crystal; case; method; remark; result
freestanding HfO₂ membrane with (001) faces and 6 cation layers, derived from the tetragonal P42/nmc polymorph; indices based on a 3.6 × 3.6 × 5.2 Å unit cell, 1×2 in-plane supercell, no adsorbates; one-shot HSE06 on r2SCAN+rVV10 orbitals and geometries; "not checked against measurements; it may have no barrier to the lower form; only metastable; the k-mesh can miss a band edge"; "mean IE of the two faces 8.46 eV; E_vac − E_CBM averaged over both faces 2.99 eV; theoretical band gap (counting any surface states) 5.48 eV"
antipolar Pbca ZrO₂ (201) slab in vacuum (5 cation layers); hkl relative to a 10.1 Å × 5.3 Å × 5.1 Å cell, unpassivated; one-shot HSE06 on r2SCAN+rVV10 orbitals and geometries; "this method missed its lab check; it may have no barrier to the lower form; only metastable; the k-mesh can miss a band edge"; "ionisation energy I from bulk E_v at the face with higher E_vac 7.73 eV; bulk-based ionization potential (IP) of the surface with lower E_vac 7.44 eV"
a free-standing (111) film of 5 cation layers cut from polar orthorhombic (Pca21) Hf0.5Zr0.5O2; polar axis c, Hf and Zr in alternate planes, with 4 × (O added as a peroxide) on each face per 45 Å² cell; r2SCAN+rVV10; "the same calculation in HSE06 missed its lab check; the k-mesh can miss a band edge"; "ionisation energy from the bulk band edge (polarisation's positive face) 7.47 eV; IE from the bulk valence band edge (P⁻ face) 8.58 eV"